When the (0001) surface of BiCdSbO6 (P312) (another cut) is calculated with r²SCAN (remark: may be polar), the surface energy is 1.27 J/m2.
We ran r2SCAN+rVV10 on the (311) facet of In6IrLi5Pt4 (#216) and found that its surface energy is 1.20 J/m2.
We ran r²SCAN on the (100) facet of Ga4Ge2La (#5) and found that its surface energy is 0.55 J/m2.
When the (021) facet of FI13Nb6 (#36) is calculated with r2SCAN+rVV10 (remark: may be polar), the surface energy is 0.21 J/m2.
When the (001) facet of Co2FeSi3 (#19) is calculated with r²SCAN, the surface energy is 2.04 J/m2.
When the (02-21) facet of Cs6OSn (#160) is calculated with r2SCAN+rVV10, the surface energy is 0.18 J/m2.
When the (01-15) surface of Y3Ge2 (R-3) is calculated with GGA-PBEsol, the surface energy is 1.20 J/m2.
We ran r2SCAN+rVV10 on the (20-1) facet of Bi7GdIn8S24 (#8) and found that its surface energy is 0.37 J/m2.
We ran r2SCAN+rVV10 on the (010) facet of IPZn2 (#33) and found that its surface energy is 0.53 J/m2.
When the (100) facet of CaCdO8W2 (#82) is calculated with r²SCAN, the surface energy is 1.00 J/m2.
When the (20-1) facet of Ba3Bi4Br8I4Sr9 (#5) is calculated with r²SCAN, the surface energy is 0.24 J/m2.
When the (101) facet of Bi4Pb3Pd3 (#97) is calculated with r2SCAN+rVV10, the surface energy is 0.69 J/m2.
When the (119) facet of Au7In3Pd8 (#38) is calculated with r2SCAN+rVV10, the surface energy is 1.47 J/m2.
We ran r2SCAN+rVV10 on the (01-12) surface of Ge28Sb3 (R3m) and found that its surface energy is 1.11 J/m2.
We ran r²SCAN on the (130) facet of As5B4Ga (#82) and found that its surface energy is 1.23 J/m2.
When the (01-12) surface of MgO (R-3m) is calculated with r²SCAN, the surface energy is 1.64 J/m2. In experiments on MgO (Fm-3m), the mean surface energy is 1 J/m² (298 K, in vacuum or inert gas).